Simulation summary

| formula | system | method | remark | result |
|---|---|---|---|---|
| gaseous Fe(acac) | name: (acetylacetonato)iron | B2GP-PLYP-D3(BJ)//ωB97X-D3(BJ) | not checked against measurements | vertical detachment energy of the anion 0.61 eV |
| gaseous GaH3(thf) | name: trihydrido(tetrahydrofuran)gallium | PBE0-D3(BJ)//ωB97X-D3(BJ) | not checked against measurements; the ion is at best metastable | vertical photodetachment energy of the anion (loosely associated fragments) 1.24 eV |
| gaseous HfF4(OMe2) | name: (dimethyl ether)tetrafluorohafnium | PBE0-D3(BJ)//ωB97X-D3(BJ) | not checked against measurements; the ion is at best metastable | vertical detachment energy of the anion 1.70 eV |
| gaseous Si(nBu)F3 | name: butyltrifluorosilane | PBE0-D3(BJ)//ωB97X-D3(BJ) | not checked against measurements; the ion is at best metastable | vertical detachment energy of the anion 1.74 eV |
| gaseous SiH2(PMe3) | name: dihydrido(trimethylphosphine)silicon | CCSD(T)//ωB97X-D3(BJ) | not checked against measurements; the ion is at best metastable | vertical photodetachment energy of the anion (loosely associated fragments) 1.28 eV |
| gaseous CoCp(CO)(NH3) | name: ammine(carbonyl)(cyclopentadienyl)cobalt | ωB97M-V//ωB97X-D3(BJ) | not checked against measurements; spin-contaminated | vertical photodetachment energy of the anion (loosely associated fragments) 1.56 eV |
| gaseous CF3OCH3 | name: methyl trifluoromethyl ether | ωB97M-V//ωB97X-D3(BJ) | not checked against measurements; spin-contaminated | vertical photodetachment energy of the anion (loosely associated fragments) 5.41 eV |
| gaseous Rh(NH3) | name: amminerhodium | r2SCAN-D4//ωB97X-D3(BJ) | not checked against measurements; more diffuse functions might bind the anion more; the ion is at best metastable | vertical detachment energy of the anion 0.42 eV |
| gaseous CF3COOH | name: trifluoroacetic acid | PBE0-D3(BJ)//ωB97X-D3(BJ) | not checked against measurements; the ion is at best metastable | vertical detachment energy of the anion 1.31 eV |
| gaseous CF3CN | name: trifluoroacetonitrile | ωB97M-V//ωB97X-D3(BJ) | not checked against measurements | vertical detachment energy of the anion 1.25 eV |
| gaseous CoCp(N2) | name: (cyclopentadienyl)(dinitrogen)cobalt | r2SCAN-D4//ωB97X-D3(BJ) | not checked against measurements; not a one-electron transition, so may not be a spectrum's first strong band | vertical detachment energy of the anion 1.03 eV |
| gaseous ZrF(OH) | name: fluoro(hydroxo)zirconium | r2SCAN-D4//ωB97X-D3(BJ) | not checked against measurements | vertical detachment energy of the anion 0.71 eV |
| gaseous IrMeF | name: fluoro(methyl)iridium | B2GP-PLYP-D3(BJ)//ωB97X-D3(BJ) | not checked against measurements; a ground state's spin is unsure; spin-contaminated | VDE (rearranged anion) 2.84 eV |
| gaseous ZrF4(PMe3) | name: tetrafluoro(trimethylphosphine)zirconium | r2SCAN-D4//ωB97X-D3(BJ) | not checked against measurements; the ion is at best metastable | vertical detachment energy of the anion 0.89 eV |
| gaseous Ni(OAc)2 | name: bis(acetato)nickel | B2GP-PLYP-D3(BJ)//ωB97X-D3(BJ) | not checked against measurements | vertical detachment energy of the anion 2.40 eV |
| gaseous Ru(NH3) | name: ammineruthenium | ωB97M-V//ωB97X-D3(BJ) | not checked against measurements | vertical photodetachment energy of the anion (loosely associated fragments) 1.12 eV |